First-principles data

At the DFT (r2SCAN) level, orthorhombic YNiCu [Pmma] shows a density of states within about 0.2 eV of the Fermi energy of 0.624 states/eV per atom. At the r2SCAN+rVV10 level, a sheet of MnCoNiSe3 [P21/m] (2 layers) (remark: doubtful) shows a density of states within about 0.2 eV of the Fermi energy of 0.444 states/eV per atom, a spin polarization near the Fermi level of 50.92 % and a highest spin moment of any atom of 3.801 μ_B. According to OFR2, the (001) surface of Ta2WGe3Si3 [C2] (19.8 Å film) has a density of states within about 0.2 eV of the Fermi energy of 0.459 states/eV per atom. At the vdW-DF-cx level, the (001) surface of CaLa2Zn [Immm] (18.4 Å film) shows a density of states within about 0.2 eV of the Fermi energy of 1.423 states/eV per atom. At the DFT (PBEsol) level, the (100) surface of LaCoPO [P4/nmm] (9.7 Å film) shows a density of states within about 0.2 eV of the Fermi energy of 0.298 states/eV per atom and a highest spin moment of any atom of 0.000 μ_B. At the r2SCAN+SOC level, tetragonal HfPt2 [I4/mmm] shows a density of states within about 0.2 eV of the Fermi energy of 0.588 states/eV per atom and a ⟨v_F⟩ of 3.748 10⁵ m/s. According to DFT (PBEsol), a (100) film of Sr6MgAg (approximately 9 Å in thickness, {110}-oriented with respect to the parent tetragonal axes) has a density of states within about 0.2 eV of the Fermi energy of 1.147 states/eV per atom. According to optB88-vdW, the (11-20) surface of La3N2S [P-3m1] (5.7 Å film) has a density of states within about 0.2 eV of the Fermi energy of 0.534 states/eV per atom. According to DFT (r2SCAN), orthorhombic Pd6AgZn2 [Fmmm] has a density of states within about 0.2 eV of the Fermi energy of 0.477 states/eV per atom. According to DFT (PBEsol), a tetragonal Ir3Pt(100) slab [I4/mmm] (3.8-Å-thick slab) has a density of states within about 0.2 eV of the Fermi energy of 1.846 states/eV per atom. According to HSE06+D3(BJ), a sheet of monoclinic Zr2VS4Te2 [Cm] (2-layer) has a density of states within about 0.2 eV of the Fermi energy of 0.141 states/eV per atom, a spin polarization near the Fermi level of 34.47 % and a highest spin moment of any atom of 1.741 μ_B. According to r2SCAN+SOC, the (001) surface of HfTiGe [I4/mmm] (14.7 Å film) has a density of states within about 0.2 eV of the Fermi energy of 0.826 states/eV per atom. According to rMS-RPBEl, a (10-10) film of BaGa5 (approx. thickness 8 Å, Al instead of the outermost Ga) (remark: doubtful) has a density of states within about 0.2 eV of the Fermi energy of 0.264 states/eV per atom. According to DFT-LDA, a (001) film of Au2SnBi (~8 Å slab cut parallel to {10-10} of the hexagonal parent structure, with In occupying the outermost Bi sites) has a density of states within about 0.2 eV of the Fermi energy of 0.466 states/eV per atom. At the WC level, a tetragonal V5MnRu4(101) slab [P4/mmm] (11.5-Å-thick slab) shows a density of states within about 0.2 eV of the Fermi energy of 0.899 states/eV per atom. At the vdW-DF level, V [Fd-3m] shows a density of states within about 0.2 eV of the Fermi energy of 1.461 states/eV per atom. According to HSE12s, Ga-III [I4/mmm] has a density of states within about 0.2 eV of the Fermi energy of 0.320 states/eV per atom and a ⟨v_F⟩ of 19.43 10⁵ m/s. At the rVV10 level, a sheet of trigonal NbSn2S6 [P-31m] (3-layer) shows a density of states within about 0.2 eV of the Fermi energy of 0.238 states/eV per atom. At the r2SCAN+SOC level, a rhombohedral LaPd2Ga(11-20) slab [R-3m] (8.8-Å-thick slab) shows a density of states within about 0.2 eV of the Fermi energy of 0.642 states/eV per atom. According to DFT (PBEsol), a hexagonal SrPdIn(10-10) slab [P-62m] (13.0-Å-thick slab) (remark: doubtful) has a density of states within about 0.2 eV of the Fermi energy of 0.590 states/eV per atom. According to DFT (PBEsol), a tetragonal FePd4(110) slab [I4/m] (12.9-Å-thick slab) has a density of states within about 0.2 eV of the Fermi energy of 0.980 states/eV per atom, a spin polarization near the Fermi level of -49.41 % and a highest spin moment of any atom of 3.280 μ_B. At the hybrid DFT (HSE06) level, an orthorhombic In4GaTe5(100) slab [Immm] (8.6-Å-thick slab) shows a density of states within about 0.2 eV of the Fermi energy of 0.288 states/eV per atom. At the DFT (PBEsol) level, the (100) surface of BaPt2Zn4 [P42/mnm] (7.9 Å film) shows a density of states within about 0.2 eV of the Fermi energy of 0.380 states/eV per atom. At the DFT (PBEsol) level, a monoclinic TaNi4Ga(100) slab [C2/m] (6.4-Å-thick slab) shows a density of states within about 0.2 eV of the Fermi energy of 0.656 states/eV per atom.